Simulation summary

Within r²SCAN, SrLaGa3O7 (space group Cmm2) is found to have a one-dimensional r.m.s. amplitude of vibration of strontium atoms at 0 K of 0.043 Å, a one-dimensional r.m.s. amplitude of vibration of lanthanum atoms at 0 K of 0.035 Å, a one-dimensional r.m.s. amplitude of vibration of gallium atoms at 0 K of 0.038 Å and a one-dimensional r.m.s. amplitude of vibration of oxygen atoms at 0 K of 0.060 Å.
CdO (space group R3m) (at 300 K) was studied in r²SCAN, where its 50% thermal conductivity accumulation frequency at 100 nm grain size equals 66 cm^-1 and its 90% thermal conductivity accumulation frequency at 100 nm grain size equals 152 cm^-1.
rhombohedral Ba2AuN (space group R-3m) was studied in r²SCAN + SOC (remark: The undoped crystal's own electrons and holes change the coefficient by 10 μV/K or more up to 10¹⁸ per cm³ at 600 K and up to 10¹⁹ at 900 K, and the second set's often at heavier doping and lower temperature too. Those values, of which some even have their sign reversed, hang on the gap, and on giving electrons and holes the same relaxation time. r2SCAN usually makes a gap too narrow. HSE06 gives these bands a gap of 0.93 eV), where its thermoelectric power of the undoped crystal at 600 K with density-of-states scattering equals -545 μV/K and its thermoelectric power of the undoped crystal at 900 K with density-of-states scattering equals -367 μV/K.
Within r²SCAN, monoclinic La2MoO6 (space group C2/c) is found to have a frequency of the strongest IR mode of 700 cm^-1, an infrared intensity I_IR of the strongest IR-active phonon of 1365 km/mol, a sum of IR intensities of 9070 km/mol and a highest polar longitudinal optical phonon frequency of 869 cm^-1.
Within r²SCAN and r²SCAN+rVV10, tetragonal Cs2HgO2 (space group I4/mmm) is found to have a static k value of 7.3.
α-Co2P2O7 (space group P21/c) was studied in r²SCAN+U (remark: without LO-TO splitting), where its top zone-centre optical mode equals 1226 cm^-1.
tetragonal BaAl4Sb2O12 (space group I4/m) was studied in r²SCAN, where its one-dimensional r.m.s. amplitude of vibration of barium atoms at 298 K equals 0.092 Å, its one-dimensional r.m.s. amplitude of vibration of aluminum atoms at 298 K equals 0.059 Å, its one-dimensional r.m.s. amplitude of vibration of antimony atoms at 298 K equals 0.051 Å and its one-dimensional r.m.s. amplitude of vibration of oxygen atoms at 298 K equals 0.067 Å.
Within HSE06 + SOC, holes in zinc-blende CdTe (space group F-43m) is found to have a max. power factor/τ (T = 300 K) of 5.7 ×10¹⁰ W/(m K² s), a max. power factor/τ (T = 600 K) of 16 ×10¹⁰ W/(m K² s) and a max. power factor/τ (T = 900 K) of 31 ×10¹⁰ W/(m K² s).
monoclinic NbV3O8 (space group Cm) (evaluated at temperature T = 300 K) was studied in r²SCAN+U, where its lattice component of thermal conductivity (κ_l) equals 6.4 W/(m K), its lattice thermal conductivity without isotope scattering equals 6.4 W/(m K), its κ_ph with boundary scattering for 100 nm grains equals 4.3 W/(m K), its phonon thermal diffusivity D_ph equals 2.5 mm²/s, its volumetric heat capacity at constant volume equals 2.53 MJ/(m³ K) and its heat-capacity-weighted anharmonic phonon linewidth as a percentage of frequency equals 2.1.
The Bi 4f7/2 level in orthorhombic bismuth metasilicate (Bi2SiO5) (space group Cmc21) was studied in HSE06, where its binding energy with respect to the top of the valence band equals 155.36 eV.
AgBiO2 (space group P21/m) (at 300 K) was studied in r²SCAN+rVV10, where its median group velocity v_g of the heat carriers in the most thermally resistive direction equals 0.94 km/s and its κ-weighted median phonon lifetime for transport along the least conductive direction equals 18 ps.
monoclinic lanthanum pentaphosphide (LaP5) (space group P21/m) (evaluated at temperature T = 600 K) was studied in r²SCAN, where its intragranular κ_lat along the a axis (grain size 100 nm) equals 1.2 W/(m K), its lattice thermal conductivity along the b axis within a single 100 nm grain equals 1.6 W/(m K) and its c-axis lattice thermal conductivity of a single 100 nm grain equals 0.74 W/(m K).
Within r²SCAN+rVV10, rock-salt barium sulphide is found to have a vibrational free energy at 50 K of 24 meV per atom, a vibrational free energy at 100 K of 19 meV per atom, a vibrational free energy at 200 K of -5 meV per atom, a vibrational free energy at 298 K of -40 meV per atom, a vibrational free energy at 600 K of -192 meV per atom and a vibrational free energy at 1000 K of -453 meV per atom.
Within r²SCAN, rhombohedral Ba3Rh2O9 (space group R-3c) is found to have a maximum phonon wavenumber of 728 cm^-1, an average phonon frequency of 309 cm^-1, a Debye temperature from the mean phonon frequency of 593 K, a width of the widest forbidden frequency range between phonon bands of 97 cm^-1, a zero-point vibrational energy (ZPVE) of 57.5 meV per atom and a mass-specific isochoric heat capacity at 298 K of 0.369 J g⁻¹ K⁻¹.
monoclinic holmium oxysulfate (Ho2O2(SO4)) (space group C2/c) was studied in r²SCAN (remark: without LO-TO splitting), where its top zone-centre optical mode equals 1181 cm^-1.
Electrons as charge carriers in luzonite-type In3GaAs4 (space group P-43m) was studied in HSE06 + SOC, where its (PF/τ)_max (900 K, abs(S) ≥ 100 μV/K) equals 3.7 ×10¹⁰ W/(m K² s).